## gaseous ReO3H⁻, doublet, anion of: hydridotrioxorhenium
ωB97X-D3(BJ) results
highest Hirshfeld spin population on one O atom: 0.33
Hirshfeld spin population on the H atom: 0.01

## gaseous ReO3Br⁻, doublet, anion of: bromotrioxorhenium
ωB97X-D3(BJ) results
highest Hirshfeld spin population on one O atom: 0.33
Hirshfeld spin population on the Br atom: 0.07

## gaseous SbO2Br⁺, doublet, cation of: bromodioxoantimony
ωB97X-D3(BJ) results
highest Hirshfeld spin population on one O atom: 0.96
Hirshfeld spin population on the Br atom: 0.02

## gaseous MnO3Cl⁺, doublet, rearranged, cation of: chlorotrioxomanganese
ωB97X-D3(BJ) results
highest Hirshfeld spin population on one O atom: 0.62
Hirshfeld spin population on the Cl atom: 0.09